Crystal	Symmetry	Case	Theory	Result
Mn1 Pt2 Ti1	I4/mmm, #139	-	DFT-r2SCAN	density 13.63 g/cm³; energy above competing phases 7 meV/atom; cohesive energy 5.69 eV/atom; states at Fermi level 0.50 per eV per atom
C1 Ga1 Zr3	Cmcm, #63	(001) slab	DFT-PBEsol	surface energy 2.08 J/m2
Sr2BeSi2O7	P-421m	-	DFT-HSE06	calculated band gap 6.80 eV
Ra2Ga2O5	Pbca	-	DFT-r2SCAN	density 7.32 g/cm³; energy above competing phases 44 meV/atom; cohesive energy 4.98 eV/atom